First-principles data

Calculations on polar orthorhombic (Pca21) ZrO2 with Ge on 3.12% of the cation sites and uncompensated vacancies on 1.56% of the O sites (stress-free, one quasi-random Zr31GeO63 cell) with r2SCAN+rVV10 yield a volume per cation of 33.98 Å³ and a mean polar shift of the anions from ideal fluorite positions of 0.266 Å.
Calculations on Si substituting for W at the (103)[010] symmetric tilt grain boundary in C11b WSi2 (substituting for W on the boundary plane, one antisite atom per 1.00 nm²) with r2SCAN (remark: not checked against measurements) yield a segregation energy relative to a substitutional site in bulk WSi2 (negative = favorable segregation) of -0.63 eV.
With r2SCAN+rVV10, we obtain for β-Si3N4(0001) (6.0 NH2 nm⁻², 6.0 NH nm⁻²) covered with 1.3 nm⁻² of adsorbed HCl (in-plane supercell area: 1.50 nm2) a Q_Bader (mean) of added H bound to 1 N of 0.45 e and a mean H-N bond length for added H bonded to 1 N of 1.035 Å.
With B3LYP-D4/C-PCM, we obtain for the aqueous oxidation of the Si-Ge bond of SiH(GeH3)2-GeH3 (a cluster model of SiGe) by HO2⁻ (3 further explicit waters, etchant at 1 mol/L, multistep oxidation) (remark: this method missed its lab check; ωB97M-V's barriers for Ge and SiGe are far above those from measured etch rates) a ΔG(lower → upper point) at T = 25 °C using the barrier-determining pair from ωB97M-V of 59.9 kJ/mol.
Calculations on interstitial Rh in amorphous Al2O3 (q = 0, average of the lowest-energy sites of the cells) with DD-PBE0 on r2SCAN geometries (remark: not checked against measurements; a learned potential made the glass) yield an incorporation energy relative to an isolated Rh atom of -1.37 eV.
Calculations on the reaction CH3C(C)CH* → CH3CC* + CH* on Si-terminated Mo3Si(110) with optB88-vdW//rev-vdW-DF2 (remark: the same calculation in rev-vdW-DF2 missed its lab check) yield an ETS − EIS, with the adsorbed reactant as initial state of 1.58 eV.
With r2SCAN+rVV10, we obtain for the polar orthorhombic phase (Pca21) of bulk Hf0.5Zr0.5O2 (ordered alloy, stress-free) (remark: not checked against measurements) an edge a of its 12-atom cell of 5.245 Å, an edge b of its 12-atom cell of 5.035 Å and an edge c of its 12-atom cell of 5.057 Å.
With BEEF-vdW on rescaled rev-vdW-DF2 geometries, we obtain for C in place of one Si atom 4.4 Å below the Si-terminated C54-TiSi2(111) surface (axes a < b < c, C relaxes off the site) (remark: the same calculation in rev-vdW-DF2 missed its lab check on pure metals; the clean surface is partly reconstructed) a formation energy of substitutional C at the Si site with respect to CH4(g) − 2 H2(g) and Si(s) of 4.00 eV.
With HSE06, we obtain for an As dangling bond (backed by two Ga and one As) near the interface of Al2O3 on As-terminated GaAs(001) (1.2 Å into the GaAs from interface 1, the upper As-terminated (001) face of GaAs against Al2O3, total charge +1, reaction: As-H + H in a bond of the channel → bare As + H2) (remark: one path at one site in one model; a route with other bond changes is lower; the bonds that change differ from those named; an end point may not be fully relaxed; not checked against measurements) a transition state (TS) energy with the zero set at the non-interacting neutral dangling bond, gas-phase H2 and GaAs valence-band-edge hole of 1.59 eV.
Calculations on V_O near the SiO2/Si0.5Ge0.5(001) interface, Si0.5Ge0.5 strained to Si (within a-SiO2, 0.7 Å beyond interface 2, first shell of 2 Si) with HISS (remark: one site in one model; one charge is only metastable; the same calculation in HSE06 missed its lab check) yield a defect transition level (+2/+1) above EV of Si0.5Ge0.5 of -0.40 eV, a defect transition level (+2/0) above EV of Si0.5Ge0.5 of -1.10 eV and a defect transition level (+1/0) above EV of Si0.5Ge0.5 of -1.79 eV.
With HSE06 on r2SCAN geometries, we obtain for an In atom (with a share of the trapped electrons; neighbours O at 2.11, 2.19, 2.30 and 2.46 Å; nearest metal In at 2.93 Å; 3.68 Å from the defect) at interstitial H (charge -1; as a hydroxyl; nearest metals Ga at 2.3 Å, In at 2.5 Å, In at 2.7 Å, In at 2.7 Å and In at 2.9 Å) in amorphous In-Ga mixed oxide with a molar In-to-Ga ratio of 1:1 (remark: such values missed their lab check, which had only other elements; a learned potential made the glass; metals trap two of the electrons, and in HSE06 such forms are almost never as stable as charge +1) a C_Q(¹¹⁵In) of -333 MHz and a η (EFG) of 0.69.
With ωB97M-V//ωB97X-D3(BJ), we obtain for the gas-phase dissociation ZrF4(NMe3) → ZrF3(NMe3) + F (remark: not checked against measurements) a D_0 of 6.80 eV.
Calculations on the etch step (*Si)GeH2Cl + HF(g) → *SiH + GeH2ClF(g) (HF breaking the last Ge-Si back bond) on hydrogen-terminated silicon (111) with one Si-H bond per top-layer atom (lateral cell size: 1.15 nm²) with r2SCAN+rVV10 yield a Ge-F distance at the transition state (a bond that the reaction forms) of 2.05 Å, a Si-H distance at the transition state (a bond that the reaction forms) of 1.90 Å, a scissile F–H bond length in the transition structure of 1.10 Å, a scissile Ge–Si bond length in the transition structure of 2.86 Å and a lower-bound value of the transition structure's imaginary frequency of 644 cm-1.
Calculations on Ca and Zr co-doped wurtzite AlN (8.33% and 8.33% of cation sites, respectively) (stress-free, one Al40Ca4Zr4N48 SQS, homogeneous ferroelectric reversal along the path through the layered-hexagonal nonpolar reference) with HSE06 on r2SCAN+rVV10 geometries (remark: not checked against measurements) yield a ferroelectric switching barrier of 191.1 meV per formula unit.
Calculations on the reaction Al* + 3 F* + 2 H2(g) → Al vacancy + AlH2F(g) + 2 HF(g) at a top Al atom (originally bonded to 4 F and 2 O) on amorphous form of AlOF (after surface restructuring, in a cell of 1.39 nm²) with HSE06-D3(BJ)//r2SCAN+rVV10 (remark: r2SCAN+rVV10 missed its lab check on which materials etch; one site of one small amorphous model) yield an energy of the overall reaction per atom removed of 8.39 eV.
With rev-vdW-DF2, we obtain for the elementary step CH3CHCH* → CH2CHCH* + H* at the N/Ti-terminated (100) surface of TiN (remark: this method missed its lab check) an ETS − EIS, with the adsorbed reactant as initial state of 1.32 eV.
Calculations on C2H2 adsorbed on hydroxylated monoclinic ZrO2(-111), with 4.5 bridging OH per nm² (coverage 0.75 per nm², intact) with r2SCAN+rVV10 (remark: a bond of the surface opens) yield a shortest C(adsorbate)-Zr(surface) bond length of 2.33 Å, a shortest C(adsorbate)-O(surface) bond length of 1.42 Å, a largest-magnitude change in C-C bond length on adsorption (signed) of 0.131 Å and a largest change in d(C–H) from the free to the adsorbed molecule of 0.031 Å.
With r2SCAN, we obtain for Zr-terminated CuAl2-type Zr2Si(101) with a flat, clean surface (cut with its top layer 0.38 Å above the next (Si) layer, primitive surface cell) (remark: not checked against measurements) a probability of electron reflection into another band of 0.31.
Calculations on missing oxygen atom in the amorphous InGaZnO4 network (mean value over samples) with HSE06 + transition-state theory with r2SCAN prefactors (remark: a learned potential made the glass; not checked against measurements) yield a log D (base 10, D in cm²/s) at 100 °C with EF pinned at the CBM and trapping in the 0 charge state of -19.9, a log D (base 10, D in cm²/s) at 200 °C with EF pinned at the CBM and trapping in the 0 charge state of -16.0, a log D (base 10, D in cm²/s) at 300 °C with EF pinned at the CBM and trapping in the 0 charge state of -13.4 and a log D (base 10, D in cm²/s) at 400 °C with EF pinned at the CBM and trapping in the 0 charge state of -11.6.
With transition-state theory on r2SCAN-D4//PBE0-D3(BJ), we obtain for the gas-phase reaction SiH3(NMe2) + NH3 → SiH3(NH2) + HNMe2 (remark: not checked against measurements; the barrier from the reactants' complex may be much higher) a log10 k_eff (s⁻¹) per molecule at 100 Pa co-reactant pressure and 200 °C of -8.7, a log10 k_eff (s⁻¹) per molecule at 100 Pa co-reactant pressure and 300 °C of -6.8 and a log10 k_eff (s⁻¹) per molecule at 100 Pa co-reactant pressure and 400 °C of -5.5.
Calculations on an O atom (bonded to 2 Ga and 1 Zn at 1.81 to 2.02 Å) in non-crystalline In–Ga–Zn oxide with [In]:[Ga]:[Zn] = 1:3:6 (undefected host, quenched structure no. 1) with r2SCAN (remark: such values missed their lab check; a learned potential made the glass; the sign means little, as η is near 1) yield a ¹⁷O quadrupolar coupling constant C_Q of -4.09 MHz and a η (EFG) of 0.99.
Calculations on the elementary step SiH3Cl* → SiH3* + Cl* at the Ni/Si-terminated (111) surface of NiSi with optB88-vdW//rev-vdW-DF2 (remark: not checked against measurements) yield a reaction energy with each species adsorbed separately of -1.30 eV.
Calculations on the gas-phase dissociative ionization e⁻ + SiEtCl2 → SiCl2⁺ + C2H5 + 2 e⁻ with ωB97M-V//ωB97X-D3(BJ) (remark: not checked against measurements) yield a thermochemical onset at 0 K of 11.38 eV.
With ωB97X-D3(BJ), we obtain for gaseous TaMeCl4 (name: tetrachloro(methyl)tantalum) a Hirshfeld charge of the tantalum atom of 0.63 e, a charge on the methyl ligand from Hirshfeld population analysis of -0.09 e, a minimum Hirshfeld atomic charge q(Cl) of -0.15 e and a highest q_Hirshfeld among the Cl atoms of -0.12 e.
Calculations on a surface Al atom (bonded to 5 O, and to O of the adsorbate; 3.4 Å below the adsorbate-free surface's top heavy atom) beside intact adsorbed H2O on amorphous Al2O3 with 7.2 OH per nm² (coverage 0.90 per nm²) with HSE06 ΔSCF on r2SCAN+rVV10 geometries (remark: one small patch, and a learned potential made the glass; the surface is metastable, as it has a lower form; its calibration, in a metal, may not carry over) yield an Al 2p3/2 binding energy (referenced to the vacuum level of the adsorbate-free surface, calibrated to one measured line) of 79.24 eV.
Calculations on Mg on Si's site next to a vacancy of Si in 4H-SiC in P63mc (4H polytype, charge +1, spin 3/2, on the quasi-cubic site of Si and the quasi-cubic site of Si, about C1 symmetry, nucleus: C with 4 Si at 1.88 to 1.90 Å, 2.94 Å from the atom with the most spin) with HSE06 (remark: a state with opposed spins is lower; the ground state is unsure) yield a ¹³C hyperfine tensor eigenvalue with the smallest absolute value of 6.21 MHz, an A(¹³C) principal value (second largest in magnitude) of 7.33 MHz, a ¹³C hyperfine tensor eigenvalue with the largest absolute value of 15.6 MHz and a core polarisation term of the ¹³C isotropic HFCC of -3.55 MHz.
Calculations on the gas-phase ion-pair formation e⁻ + SnCl2(OMe) → SnCl(OMe)⁺ + Cl⁻ + e⁻ with CCSD(T)//ωB97X-D3(BJ) (remark: not checked against measurements) yield a thermochemical onset at 0 K of 7.68 eV.
Calculations on SnCl4 adsorbed on the α-quartz SiO2 (0001) surface (9.7 geminal silanols nm⁻²) (coverage 0.70 × 10¹⁴ cm⁻², molecular state) with r2SCAN+rVV10 (remark: this method missed its lab check) yield an E_ads (negative for stable adsorption) of -0.65 eV.
With r2SCAN + harmonic transition-state theory, we obtain for ordinary Al–O bond in the vicinity of the interface of amorphous Al2O3 on amorphous InGaZn4O7 (1.3 Å into the amorphous Al2O3 from interface 2, total charge 0, reaction: Al-O + H2 → Al-H + H-O) (remark: one path at one site in one model; more than one step, with one saddle converged; only H's modes are counted, with one too many at the saddle; no tunnelling; not checked against measurements) a hydrogen-to-deuterium isotope effect on the forward reaction rate at 125 °C of 0.5, a hydrogen-to-deuterium isotope effect on the forward reaction rate at 400 °C of 0.8, a KIE (kH/kD) of the reverse reaction at 125 °C of 0.8 and a KIE (kH/kD) of the reverse reaction at 400 °C of 0.9.
With rev-vdW-DF2, we obtain for Ta(N(CH3)2)2 adsorbed on N-terminated ε-TaN(10-11) (remark: this method missed its lab check) a formation energy (reference phases: Ta(s), CH4(g), NH3(g), H2(g)) of 1.15 eV.
With LDA, we obtain for TiO2:Y,W (rutile, 2 Y_Ti + 1 W_Ti in 8 f.u.) (lowest-energy configuration found, relaxed at zero stress, space group Imm2, ideal rutile axes a ≤ b, single domain, clamped, 0 K) (remark: the same calculation in r2SCAN+rVV10 missed its lab check; the cell is polar, so this may be a frozen ferroelectric's response; undoped rutile TiO2 comes out much too soft) a lowest principal static dielectric constant of 20.2, a second-largest principal static dielectric constant of 46.9 and a largest principal static dielectric constant of 68.5.
With LAK on r2SCAN geometries, we obtain for an O atom (bonded to 3 In and 1 Ga; 2.86 Å from the defect) at an O vacancy holding one H (charge +1; as H on metal; the missing O was bonded to 3 In; nearest metals In at 2.1 Å, In at 2.1 Å, In at 2.1 Å, Ga at 3.5 Å and In at 3.8 Å) in amorphous In-Ga-Zn oxide (In:Ga:Zn = 3:1:1) (remark: such values missed their lab check; a learned potential made the glass) a ¹⁷O quadrupolar coupling constant C_Q of -2.88 MHz.